DFT-PBEsol predicts that AlGa2Ir3 (P4/mmm, No. 123) (+0.75% (001) biaxial strain) has a ΔE vs. the undeformed cell of 1.794 meV per atom and an average in-plane stress (σxx + σyy)/2 (tensile > 0) of 2.531 GPa.
rVV10 predicts that In2TeSe (Cm, No. 8) (ε_[010] = +3%, uniaxial) (remark: doubtful: it relaxed to a cell whose proportions differ from the given one's by over 8%) has a ΔE vs. the undeformed cell of 3.302 meV per atom and a tension-positive uniaxial stress of 1.138 GPa.